O vacancy with added N near the amorphous Hf0.5Zr0.5O2/amorphous SiO2 interface, distance from interface 1 into the amorphous Hf0.5Zr0.5O2: 1.2 Å by HSE (remark: one site in one model; the defect moves or rebonds away from this site) -> total spin magnetisation in charge state +4 1 Bohr magnetons, closest-neighbor bond length of the N atom, to O, charge state +4 1.124 Å, IAO charge of the N atom, charge state +4 0.13 e, largest Hirshfeld atomic magnetic moment, on N, in charge state +4 0.48 Bohr magnetons
α-cristobalite SiO2(101) with 4.9 single silanols per nm², C atom (in C2H4Ga; bonded to 2 H, C and Ga; one of 2 alike) of the adsorbed product of the step O-GaEt2* → O-Ga(CH2CH2)* + C2H6 (earlier: GaEt3 binds at O-H and loses Et as C2H6), coverage 0.61 per nm² by PBEsol ΔSCF on r2SCAN+rVV10 geometries (remark: its lab check passed, but had no case like this; the product may have lower forms) -> C 1s binding energy (referenced to the vacuum level of the adsorbate-free surface, calibrated to one measured line) 289.12 eV
monoclinic ZrO2 (P21/c), Ge on Zr's site next to interstitial O, charge +1, spin 1/2, about C1 symmetry, nucleus: O with 4 Zr at 2.14 to 2.28 Å, 2.79 Å from the atom with the most spin by HSE -> smallest-magnitude principal value of the ¹⁷O hyperfine tensor -1.47 MHz, principal component of A(¹⁷O) with the second-largest magnitude -1.54 MHz, ¹⁷O principal hyperfine coupling constant (largest in magnitude) -10.1 MHz, core contribution to the ¹⁷O Fermi contact term 2.17 MHz
reaction Si2H6* → SiH3SiH2* + H* on Si-terminated IrSi(011) (axes b < a < c) precovered with 4.4 PF3 per nm², cell cross-section 1.57 nm^2 by harmonic transition-state theory on rev-vdW-DF2 (remark: this method missed its lab check on clean surfaces' barriers; the saddle has no imaginary mode on a rigid slab; any barrier to entering the layer is left out) -> log10 of the reactive sticking probability at 300 °C, assuming no blocking by the layer -3.2
EtSH adsorbed on bare rutile GeO2(110), intact molecule, surface coverage 0.93 nm^-2 by r2SCAN+rVV10 -> shortest bond from adsorbate S to surface Ge 2.45 Å, shortest H···O hydrogen-bond distance (adsorbate S-H donor) 1.99 Å, largest S-H bond length change upon adsorption 0.024 Å
PbZr0.5Ti0.5O3(001) thin-film capacitor (polar tetragonal P4mm phase) with TiN(001) electrodes at zero bias (short circuit), 16 cation planes thick, ending in (Zr,Ti)O2 below and PbO above, ordered alloy, rock-salt TiN strained to fit the film, abrupt single-domain model, polarized toward the top interface, at the interface that the polarization points away from by r2SCAN+rVV10 (remark: not checked against measurements; the electrode is strained by up to 5.5%) -> areal density of contacts between zirconium in the film and titanium in the electrode 12.6 per nm², minimum distance between Zr in the film and Ti in the electrode 3.13 Å, mean separation of film Zr and electrode Ti atoms in contact across the interface 3.13 Å
aqueous cleavage of the Si-H bond of SiH-H on an edge of a ten-atom cage cut from silicon and capped with H, as on a (100) face (a cluster model of silicon) by HF2⁻ with NH4⁺, 1 M pre-complexed etchant, +3 explicit H2O, associative route by r2SCAN-D4/SMD//B3LYP-D4 (remark: this method missed its lab check) -> largest free energy barrier at 25 °C measured from the reactants or any preceding minimum 77.3 kJ/mol, base-10 logarithm of the per-bond Eyring rate in s⁻¹ at 25 °C and a pre-associated etchant concentration of 1 mol L⁻¹ -0.8
GaAs(110), with one OH on each top Ga and one H on each top As, etch step *Ga + *AsH + HCl(g) + H2O(g) → *Ga-Cl + *AsH-H + H2O(g) (HCl splitting its H-Cl bond over Ga and AsH, with H2O as the proton's relay), 1.35 nm² cell by RPBE//r2SCAN+rVV10 (remark: not checked against measurements; the surface is metastable, as it has a lower form) -> combined adsorption energy of the two reactant molecules before reaction (negative = exothermic) -0.44 eV, reaction energy ΔE = E(separated products) − E(separated reactants) 0.80 eV
amorphous In-Ga-O with In:Ga = 1:5, Ga atom (bonded to 5 O; 3.96 Å from the defect) at an O vacancy holding one H (charge -1; as H on metal; the missing O was bonded to 1 In and 2 Ga; nearest metals In at 1.9 Å, Ga at 2.0 Å, Ga at 2.8 Å, Ga at 3.5 Å and Ga at 3.6 Å) by r²SCAN (remark: such values missed their lab check; a learned potential made the glass; it may ionize in a larger cell; metals trap two of the electrons, and in HSE06 such forms are almost never as stable as charge +1) -> ⁷¹Ga quadrupolar coupling constant C_Q 13.0 MHz, asymmetry parameter of the nuclear quadrupole interaction 0.57
alpha-Al2O3 (R-3c), Si on Al's site next to Zr on Al's site, charge +1, spin 1/2, about C1 symmetry, nucleus: Al with 6 O at 1.83 to 2.03 Å, 3.53 Å from the atom with the most spin by r2SCAN on HSE06 geometries (remark: this charge is never the stable one; the isotropic part lacks core polarization) -> isotropic ²⁷Al HFCC 29.0 MHz, axial part b of the aluminum-27 hyperfine interaction (A∥ = A_iso + 2b) 1.35 MHz
β-phase Si3N4(0001) with surface densities of 6.0 nm⁻² for fluorine and 6.0 nm⁻² for NH, reaction Si* + F* + iPrOH(g) → Si(OiPr)* + HF(g) at a top Si atom (originally bonded to 3 N and 1 F), 1.50 nm^2 surface supercell by HSE06-D3(BJ)//r2SCAN+rVV10 (remark: not checked against measurements) -> reaction energy of the ligand's uptake 0.14 eV
incoming H atom adsorbed on Ir(111) with 5.8 N per nm² already on the surface, cell cross-section 1.03 nm^2 by optB88-vdW//rev-vdW-DF2 (remark: the same calculation in rev-vdW-DF2 missed its lab check on clean surfaces) -> E_form (ref. H2(g)) -0.41 eV, adsorption energy difference from the bare surface (positive if weaker) 0.06 eV